Calculated properties

Sn(SH)I [C2/m, monoclinic] by r²SCAN+rVV10 -> band centre from the valence band top (filled shells, S 3p) -3.02 eV, electrons per atom (filled shells, I 5p) 5.3, band centre from the valence band top (filled shells, I 5p) -1.76 eV
KMgInCl6 [P-31c] by r²SCAN+rVV10 -> band centre from the valence band top (filled shells, Cl 3p) -1.06 eV
ordered SnTe$_{0.25}$S$_{0.75}$ [Pmn2$_1$, orthorhombic] by r²SCAN+rVV10 -> band centre from the valence band top (filled shells, Te 5p) -3.13 eV, electrons per atom (filled shells, S 3p) 4.6, band centre from the valence band top (filled shells, S 3p) -3.57 eV
HgNp2I6 [P-31m] by r²SCAN+rVV10 -> band centre from the valence band top (filled shells, I 5p) -2.71 eV
CsGaSnS$_4$ [P2$_1$/m, monoclinic] by r²SCAN+rVV10 -> band centre from the valence band top (filled shells, Sn 5s) -8.09 eV, electrons per atom (filled shells, Sn 5p) 1.9, electrons per atom (filled shells, S 3p) 4.7, band centre from the valence band top (filled shells, S 3p) -2.17 eV
GdZnInSe$_3$ [Cmcm, orthorhombic] by r²SCAN+rVV10 -> band centre from the valence band top (filled shells, In 5s) -3.01 eV, electrons per atom (filled shells, In 5p) 0.9, electrons per atom (filled shells, Se 4p) 4.7, band centre from the valence band top (filled shells, Se 4p) -2.62 eV
Cs2NaCmCl6 [Fm-3m] by r²SCAN+rVV10 -> band centre from the valence band top (filled shells, Cl 3p) -1.49 eV
pyrargyrite (silver thioantimonite) by r²SCAN+rVV10 -> band centre from the valence band top (filled shells, S 3p) -3.76 eV
TlMgTeI [P3m1, trigonal] by r²SCAN+rVV10 -> band centre from the valence band top (filled shells, Te 5p) -1.74 eV, electrons per atom (filled shells, I 5p) 5.4, band centre from the valence band top (filled shells, I 5p) -2.17 eV
La2AuGaSe5 [Cmc21] by r²SCAN+rVV10 -> band centre from the valence band top (filled shells, Ga 4s) -7.05 eV, electrons per atom (filled shells, Ga 4p) 1.7, electrons per atom (filled shells, Se 4p) 4.6, band centre from the valence band top (filled shells, Se 4p) -2.56 eV
CsTlVS$_3$ [P$\bar{1}$, triclinic] by r²SCAN+rVV10 -> band centre from the valence band top (filled shells, V 3d) -2.66 eV, electrons per atom (filled shells, S 3p) 4.7, band centre from the valence band top (filled shells, S 3p) -2.93 eV
MnAl$_2$I$_2$Br$_6$ [C2/m, monoclinic] by r²SCAN+U+rVV10 -> band centre from the valence band top (filled shells, Br 4p) -2.35 eV